Simulation summary

Zn4Al2Te5 (I41/amd) by DFT-HSE06 → calculated energy band gap 0.36 eV
Cd2AsBr (I-42d) by r2SCAN+rVV10, averaged at 300 K → average effective mass of holes 1.05 mₑ